tetragonal Mg2Pd(100) (#140) (6.3 Å film) was studied in LDA (remark: doubtful: it includes the strain energy of another functional's geometry), where its E_surf equals 1.34 J m⁻².
The neutral Ga self-interstitial (Ga_i) in tetragonal Sr2Ag3GaAl4 (#115) (30-atom cell) was studied in r²SCAN (remark: doubtful: a label or description may not fit the structure that was computed), where its maximum host-atom displacement equals 2.425 Å.
A Cd-on-Ag substitution (Cd_Ag) in tetragonal AgInSiSe4 (#82) (12.5% Cd) was studied in r²SCAN, where its a-axis lattice constant equals 5.783 Å, its unit-cell parameter c equals 10.95 Å, its average distance from the impurity site to the 4 nearest atoms equals 2.683 Å and its atomic volume change ΔΩ/Ω0 equals 0.323 %.
Within HSE06, a slab cut parallel to the (100) plane of V4Rh5 (about 8 Å thick ({110} on the underlying cubic axes), with Ru for the outermost Rh) is found to have a calculated Eg of 0.00 eV.